At the DFT-PBEsol level, A15 IrTi3 (+2.25% [110] uniaxial strain, lateral dimensions fixed) (remark: doubtful: the cells may differ in a second way, such as a distortion that only some of them made, so their differences needn't come from the stated change) shows an electronic density of states near the Fermi level (within about 0.2 eV) of 1.339 states/eV per atom. According to DFT-PBEsol, trigonal Co2Fe3Pt (P-3m1) (cell parameters taken from Fe3Co2Ni) has an electronic density of states near the Fermi level (within about 0.2 eV) of 1.030 states/eV per atom, a spin polarisation of the electronic states near the Fermi level of -67.85 % and a maximum spin magnetic moment on a single atom of 2.597 μ_B. According to BEEF-vdW, tetragonal CoPdZn6 (P4/mmm) has an electronic density of states near the Fermi level (within about 0.2 eV) of 0.530 states/eV per atom. At the N12 level, SrPdCu4 (P-6m2) (remark: doubtful: the k-mesh, or the interpolation on it, may be too coarse) shows an electronic density of states near the Fermi level (within about 0.2 eV) of 0.294 states/eV per atom. According to DFT-r2SCAN, tetragonal CuFe2Zr3 (P4/mmm) has an electronic density of states near the Fermi level (within about 0.2 eV) of 0.577 states/eV per atom. According to DFT (LDA), rhombohedral GeSc2Se2Te2 (R-3m) has an electronic density of states near the Fermi level (within about 0.2 eV) of 0.836 states/eV per atom. According to DFT-HSE06, Y4Rh2Co2BC (I4/mmm) (-0.5% uniaxial strain along [001]) has an electronic density of states near the Fermi level (within about 0.2 eV) of 0.322 states/eV per atom, a spin polarisation of the electronic states near the Fermi level of 2.61 % and a maximum spin magnetic moment on a single atom of 1.503 μ_B. According to MS1, tetragonal Ni4S4Zr (I-42m) has an electronic density of states near the Fermi level (within about 0.2 eV) of 0.892 states/eV per atom. According to TPSS, rhombohedral AlPtSr2 (R3m) (+2.4% biaxial strain parallel to (0001), zero out-of-plane strain) has an electronic density of states near the Fermi level (within about 0.2 eV) of 0.855 states/eV per atom and a mean Fermi speed of 4.209 10⁵ m/s. According to MS-B86bl, cubic Al2Pd (Fm-3m) (under 8 GPa) has an electronic density of states near the Fermi level (within about 0.2 eV) of 0.365 states/eV per atom and a mean Fermi speed of 10.95 10⁵ m/s. At the DFT-HSE06 level, hexagonal InSiZr6 (P-6m2) shows an electronic density of states near the Fermi level (within about 0.2 eV) of 0.435 states/eV per atom. At the r2SCAN+rVV10 level, tetragonal MnZnZr2 (P4/mmm) (under 2.5 GPa) shows an electronic density of states near the Fermi level (within about 0.2 eV) of 0.739 states/eV per atom and a mean Fermi speed of 3.415 10⁵ m/s. At the optB88-vdW level, Sn2C3 (Imm2) shows an electronic density of states near the Fermi level (within about 0.2 eV) of 0.223 states/eV per atom. According to HSEsol, tetragonal RhTi ((001) plane strained biaxially by -2%) has an electronic density of states near the Fermi level (within about 0.2 eV) of 0.727 states/eV per atom and a mean Fermi speed of 5.801 10⁵ m/s. At the HSE12s level, orthorhombic La3MgN (Pmmm) ((010) plane strained biaxially by -2%) shows an electronic density of states near the Fermi level (within about 0.2 eV) of 0.883 states/eV per atom, an E(ε) − E(0) of 5.314 meV per atom and an average in-plane normal stress (+ tensile, − compressive) of -1.460 GPa. At the AM05 level, LiGa3 (Cmmm) (on the lattice of ZnGa3) shows an electronic density of states near the Fermi level (within about 0.2 eV) of 0.337 states/eV per atom and a mean Fermi speed of 11.61 10⁵ m/s. According to DFT-r2SCAN, tetragonal AlNb2Ta (P4/mmm) has an electronic density of states near the Fermi level (within about 0.2 eV) of 0.595 states/eV per atom, a mean Fermi speed of 3.456 10⁵ m/s, a G_Hill of 68.74 GPa, an E_Hill of 182.2 GPa, an elastic stiffness constant C11 of 248.3 GPa and an elastic stiffness constant C12 of 156.5 GPa. According to MVS, orthorhombic MnTaV (Imma) has an electronic density of states near the Fermi level (within about 0.2 eV) of 0.916 states/eV per atom. According to mBEEF, rhombohedral Co2NiSc4Zn (R-3m) has an electronic density of states near the Fermi level (within about 0.2 eV) of 0.684 states/eV per atom. According to DFT (LDA), tetragonal Se2Zr (P4/nmm) (cell parameters taken from PuSe2) has an electronic density of states near the Fermi level (within about 0.2 eV) of 0.562 states/eV per atom. At the mBEEF level, orthorhombic GaInSb2 (Cmmm) shows an electronic density of states near the Fermi level (within about 0.2 eV) of 0.495 states/eV per atom. At the r2SCAN+rVV10 level, monoclinic Au2LaPt (C2/c) (under 3 GPa) shows an electronic density of states near the Fermi level (within about 0.2 eV) of 0.374 states/eV per atom. According to MS1, hexagonal AsFeHf (P-62m) (cell parameters taken from NbFeAs) (remark: doubtful: it relaxed to a cell whose proportions differ from the given one's by over 8%) has an electronic density of states near the Fermi level (within about 0.2 eV) of 0.800 states/eV per atom. At the DFT-PBEsol level, tetragonal NpSbSe (P4/nmm) shows an electronic density of states near the Fermi level (within about 0.2 eV) of 2.277 states/eV per atom, a spin polarisation of the electronic states near the Fermi level of 88.37 %, a G_Hill of 48.41 GPa, an E_Hill of 120.6 GPa, an elastic stiffness constant C11 of 141.8 GPa and an elastic stiffness constant C12 of 89.31 GPa.